Calculated properties

formula & space group & case & theory & remark & result \\
\hline
moly disilicide & I4/mmm, no. 139 & sodium interstitial migration & PBEsol on r2SCAN geometries & not checked against measurements; may not be converged with the cell's size & formation energy of the highest transition state for Na migration, referenced to bulk Na 9.77 eV \\
gas-phase LaCl3⁺ production via e⁻ + LaCl3(PH3) → LaCl3⁺ + PH3 + 2e⁻ & - & - & ωB97M-V//ωB97X-D3(BJ) & not checked against measurements & thermodynamic threshold (T = 0 K) 10.76 eV \\
(111)-oriented bixbyite-phase In2O3 with HBr adsorbed on its previously bare surface at an areal density of 0.6 nm⁻² & - & periodic surface cell, 1.78 nm² in area & HSE06//r2SCAN+rVV10 & - & highest occupied state of the slab's upper half relative to the vacuum level -7.30 eV; lowest unoccupied state in the upper half of the slab, referenced to the vacuum level -4.76 eV \\
Cl-covered Si(001)-2×1 & - & band of the Ge-Si stretch of Si bonded to three Cl and Ge (mixed with the skeletal bend at Si bonded to three Cl and Ge; symmetric Si-Cl stretch of Cl bonded to Si; one mode per cell) at the reacting site after the step SiCl2(g) + Cl* → SiCl3* (at a surface Ge atom next to Si), 2.4 nm² cell & PBEsol & the product may have lower forms & avg. bond length (stretching bonds) 2.396 angstrom \\
aqueous half-reaction [WO2(OH)2(H2O)2] + H⁺ + e⁻ ⇌ [WO(OH)3(H2O)2] & - & - & ωB97M-V/SMD//B3LYP-D4 with no outer waters & this method missed its lab check; the method's mean absolute error on like measurements is 0.49 V & standard-state reduction potential referenced to SHE -0.49 V \\
*MoO2Cl2 + *Zn → *MoO2Cl + *ZnCl on Mo(110) & - & - & harmonic transition-state theory on rev-vdW-DF2 & this method missed its lab check on barriers; only an estimate, as no saddle converged & log10 of the site-normalized forward rate constant in s⁻¹ at unit coverages, 200 °C 4.8; log10 of the site-normalized forward rate constant in s⁻¹ at unit coverages, 300 °C 6.2; log10 of the site-normalized forward rate constant in s⁻¹ at unit coverages, 400 °C 7.2; log10(k_rev/s⁻¹) at 300 °C, per site at unit coverages 7.9 \\
diffusion of the Al self-interstitial in bulk RhAl & - & - & r2SCAN & this method missed its lab check & migration energy 0.19 eV \\
amorphous In-Ga-Zn oxide (In:Ga:Zn = 3:1:2) & - & O atom (bonded to 3 In; to 3 In and 1 Zn without the defect; 2.46 Å from the defect) at an O vacancy holding one H (charge -1; as H on metal; the missing O was bonded to 2 In and 1 Ga; nearest metals Ga at 1.8 Å, In at 2.2 Å, In at 2.4 Å, Ga at 3.4 Å and Zn at 3.5 Å) & r2SCAN & such values missed their lab check; a learned potential made the glass; it may ionize in a larger cell; metals trap two of the electrons, and in HSE06 such forms are almost never as stable as charge +1 & C_Q(¹⁷O) 3.88 MHz; asymmetry η_Q of the quadrupole coupling tensor 0.61 \\
reaction Me-amd* → CH3NC(CH3)NCH2* + H* on Al-terminated RuAl(100) & - & Me-amd: N,N'-dimethylacetamidinate & rev-vdW-DF2 & - & C–H distance in the transition state, breaking bond 1.50 angstrom; magnitude of the imaginary vibrational wavenumber at the saddle point, slab kept rigid 1330 cm⁻¹; net Bader charge on the adsorbate in the activated complex -1.51 e; E_ZPE(TS) − E_ZPE(IS) -0.18 eV \\
reaction SiCl* + H* → HCl* + Si* on Si-terminated ZrSi2(021) (axes c < a < b) & - & - & optB88-vdW//rev-vdW-DF2 & not checked against measurements & reaction energy E_rxn, non-interacting separate adsorbates 1.55 eV \\
the reaction cyclo[CH2CH2CH2CH2CH2CH2]* → cyclo[CH2CH2CH2CH2CH2CH]* + H* on Rh(111) & - & - & r2SCAN+rVV10//rev-vdW-DF2 & the same calculation in rev-vdW-DF2 missed its lab check; the slab's lower magnetic state isn't used & forward barrier E_a,fwd, referenced to the adsorbed reactant 0.62 eV; E_TS relative to the gas-phase reactant -0.32 eV \\
beta-trisilicon tetranitride & - & silicon-site sodium (Na_Si) & HSE06 & - & ZPL (e⁻ capture at q = -2) 3.46 eV; reorganization energy for electron capture by the q = -2 defect 1.22 eV; PL peak position for radiative electron capture by the -2 charge state 2.25 eV; luminescence band width at room temperature for capture of an electron by the defect with charge -2 0.78 eV \\
gas-phase reaction RhCp(C2H4)2 + NH3 → Rh(NH2)(C2H4)2 + CpH & - & - & transition-state theory on ωB97M(2)//PBE0-D3(BJ) & not checked against measurements; the saddle lies below the separated products; the barrier from the reactants' complex may be much higher & log10(k_obs/s⁻¹) under pseudo-first-order conditions, 100 Pa co-reactant, 200 °C -18.1; log10(k_obs/s⁻¹) under pseudo-first-order conditions, 100 Pa co-reactant, 300 °C -14.6; log10(k_obs/s⁻¹) under pseudo-first-order conditions, 100 Pa co-reactant, 400 °C -12.1 \\
amorphous InGaZnO4 (cooled at 270 K/ps) & - & Ga atom (neighbours O at 1.82, 1.83, 1.87 and 1.89 Å; nearest metal In at 3.01 Å; 2.6 Å from the defect) at interstitial H (charge +1; as a hydroxyl; nearest metals Zn at 2.4 Å, Zn at 2.5 Å, Zn at 2.6 Å, Ga at 2.6 Å and In at 2.6 Å) & r2SCAN & such values missed their lab check; a learned potential made the glass & nuclear quadrupole coupling constant C_Q of ⁷¹Ga -18.3 MHz; asymmetry η_Q of the quadrupole coupling tensor 0.78 \\
NH3* + F* → NH2* + HF* on Si-terminated RhSi(011) (MnP-type, b < a < c) & - & - & RPBE//rev-vdW-DF2 & the saddle is mainly another motion than the bond's breaking; the top lies below the separated reactants or products & E_a relative to separately adsorbed reactants 1.32 eV \\
HfO2(001) thin-film capacitor (polar Pca21 phase, SrO-terminated SrVO3(001) electrodes, short-circuited) & - & 8 cation planes thick, cubic perovskite SrVO3 strained to fit the film, abrupt single-domain model, polarization counted from cubic fluorite, planes counted from the interface that the polarization points away from & r2SCAN+rVV10 & not checked against measurements; the electrode is strained by up to 7.2% & LDOS at E_F (cation plane 1) 0.0021 per eV per cation; LDOS at E_F (cation plane 2) 6.9e-05 per eV per cation; LDOS at E_F (cation plane 3) 3.9e-06 per eV per cation; LDOS at E_F (cation plane 4) 5.5e-07 per eV per cation; LDOS at E_F (cation plane 5) 3e-06 per eV per cation; LDOS at E_F (cation plane 6) 3.8e-05 per eV per cation \\
ligand-exchange equilibrium [VO(OH)3] + C6H6O2 ⇌ [VO(C6H5O2)(OH)2] + H2O in water & - & ligand, in any protonation state: catecholate & PBE0-D3(BJ)/SMD//B3LYP-D4 with no outer waters & not checked against measurements, and ωB97M-V/SMD's mean absolute error on binding constants is 8.1 log units & base-10 logarithm of the equilibrium constant at 25 °C -1.4 \\
clean (111) surface of copper & - & etch step CCl4(g) → CCl3 (on 3 Cu) + Cl (on 3 Cu), where the CCl3 is held only through its Cl, with no bond from its C to the surface (CCl4 breaking its C-Cl bond), periodic surface cell, 0.88 nm² in area & rev-vdW-DF2//r2SCAN+rVV10 & not checked against measurements & adsorption energy before reaction (negative if bound) -0.35 eV \\
zirconium & P6_3/mmc, no. 194 & one nitrogen atom captured by a single vacancy, N neighboring 5 Zr, incl. vacancy formation, μ_N from NH3 with H2 as product & r2SCAN & not checked against measurements; a site further from the vacancy may bind it more & dissolution energy neglecting zero-point vibrations -0.33 eV; zero-point-corrected energy of solution ΔE_sol -0.77 eV \\
decomposition of surface-bound N(CH3)2 to surface-bound CH3NCH2 and hydrogen adatom on Ru(0001) & - & - & harmonic transition-state theory on rev-vdW-DF2 & this method missed its lab check on barriers & decadic logarithm of the forward rate coefficient in s⁻¹ at 200 °C 9.7; decadic logarithm of the forward rate coefficient in s⁻¹ at 300 °C 10.3; decadic logarithm of the forward rate coefficient in s⁻¹ at 400 °C 10.7; log10(k_rev/s⁻¹) at 300 °C, per site at unit coverages 6.3 \\
wurtzite beryllium monoxide & P6_3mc, no. 186 & beryllium-site silicon (Si_Be), charge state +2, free-carrier scattering neglected, defect concentration 1 × 10²⁰ cm⁻³, directionally averaged & r2SCAN + T-matrix and Boltzmann transport & this method missed its lab check on dopants that give free carriers; the defect's scattering is probably a little low & reduction in lattice thermal conductivity at room temperature 46 %; additional thermal resistivity at room temperature 2.4 m K/kW \\
α-cristobalite SiO2(101) slab terminated by 4.9 single Si–OH groups per nm² of surface & - & etch step (*O)2SiF2 + CH3F(g) → (*O)SiF3 + *OCH3 (CH3F breaking the Si-O back bond; once the site has reacted with 1 HF), simulation box with 1.63 nm² in-plane area & transition-state theory on HSE06-D3(BJ)//r2SCAN+rVV10 with a ωB97M-V cluster correction & r2SCAN+rVV10 missed its lab check on barriers & log10(r/s⁻¹) for barrier crossing per vacant site from the gas at 1 Torr and 25 °C -37.3; log10(r/s⁻¹) for barrier crossing per vacant site from the gas at 1 Torr and 250 °C -20.5; log10(r/s⁻¹) for barrier crossing per vacant site from the gas at 1 Torr and 600 °C -11.3; log10(k/s⁻¹) for barrier crossing from the adsorbed state at 25 °C -33.7; log10(k/s⁻¹) for barrier crossing from the adsorbed state at 250 °C -14.4; log10(k/s⁻¹) for barrier crossing from the adsorbed state at 600 °C -4.0 \\
a-In–Ga–Zn–O with cation ratio In:Ga:Zn = 1:1:2 & - & O atom (bonded to 1 Ga and 3 Zn; 3.93 Å from the defect) at an O vacancy (charge 0; the missing O was bonded to 2 In and 2 Zn; nearest metals Zn at 1.7 Å, In at 2.2 Å, In at 2.6 Å, Zn at 3.0 Å and Ga at 3.1 Å) & r2SCAN & such values missed their lab check; a learned potential made the glass & C_Q(¹⁷O) -1.92 MHz; asymmetry η_Q of the quadrupole coupling tensor 0.67 \\
a 3-layer stack of WSi2N4 in AbBcBbA CaAbAaC AbBcBbA stacking & - & sites lettered from the bottom, anions in capitals & r2SCAN+rVV10 & not checked against measurements & VBM at Γ relative to the vacuum level above -5.055 eV; VBM weight on layer 1 from the bottom 6 %; VBM weight on layer 2 from the bottom 88 %; VBM weight on layer 3 from the bottom 6 %; CBM at K vs. vacuum (top surface) -2.960 eV; layer 1 character of the conduction-band minimum (bottom layer = 1) 50 % \\